According to r2SCAN, HfZr2TiO8 [C222] (-2% uniaxial strain along [100]) has a strain energy of 2.302 meV/atom and a uniaxial stress (+ tensile, − compressive) of -2.616 GPa.
According to optB88-vdW, ordered CdS$_{0.25}$Se$_{0.5}$Te$_{0.25}$ [Pmm2, No. 25] (+2% strain applied along the [010] axis) has a strain energy of 1.419 meV/atom and a uniaxial stress (+ tensile, − compressive) of 0.748 GPa.